First-principles data

Compound, System, Method, Remark, Result
non-crystalline Ga-Zn oxide of metal composition Ga:Zn = 5:1, "O atom (bonded to 2 Ga and 1 Zn; 3.24 Å from the defect) at an O vacancy with one H 2.8 Å away (charge -1; as H on metal; the missing O was bonded to 3 Ga; the metals nearest to the vacant site are Ga at 1.5 Å, Ga at 1.6 Å, Ga at 2.3 Å, Ga at 2.9 Å and Ga at 3.1 Å)", r2SCAN meta-GGA, such values missed their lab check; a learned potential made the glass; metals trap two of the electrons, electric quadrupole coupling constant C_Q of the O-17 nucleus 4.59 MHz; electric-field-gradient (EFG) asymmetry η 0.63
In2O3 with an amorphous structure, "O atom (bonded to 3 In; to 4 In without the defect; 3.11 Å from the defect) at interstitial H (charge -1; as a hydroxyl; nearest metals In at 2.5 Å, In at 2.6 Å, In at 2.8 Å, In at 2.9 Å and In at 3.3 Å)", HSE06 on r2SCAN geometries, "such values missed their lab check; a learned potential made the glass; it may ionize in a larger cell; metals trap two of the electrons, and in HSE06 such forms are almost never as stable as charge +1", electric quadrupole coupling constant C_Q of the O-17 nucleus 3.49 MHz
amorphous In-Ga-Zn-O (In:Ga:Zn = 1:3:2), "O atom (bonded to 2 Ga and 1 Zn; 3.83 Å from the defect) at an O vacancy (charge 0; the missing O was bonded to 2 Ga and 1 Zn; nearest metals Ga at 1.5 Å, Ga at 1.6 Å, Zn at 1.9 Å, Ga at 3.5 Å and Zn at 3.5 Å)", r2SCAN meta-GGA, such values missed their lab check; a learned potential made the glass, electric quadrupole coupling constant C_Q of the O-17 nucleus -3.48 MHz; electric-field-gradient (EFG) asymmetry η 0.84
amorphous In-Ga oxide (In:Ga = 1:1), "O atom (bonded to 3 Ga; 2.69 Å from the defect) at an O vacancy with one H 3.7 Å away (charge -1; as H on metal; the missing O was bonded to 1 In and 2 Ga; the metals nearest to the vacant site are In at 1.5 Å, In at 2.0 Å, In at 2.4 Å, In at 3.3 Å and Ga at 3.3 Å)", r2SCAN meta-GGA, "such values missed their lab check; a learned potential made the glass; it may ionize in a larger cell; metals trap two of the electrons, and in HSE06 such forms are almost never as stable as charge +1", electric quadrupole coupling constant C_Q of the O-17 nucleus 6.08 MHz; electric-field-gradient (EFG) asymmetry η 0.10